[DFT-PBEsol] Y2VAsO8 in I-4m2: long-wavelength refractive index (mean over directions) = 1.988, birefringence (extraordinary less ordinary index) = 0.179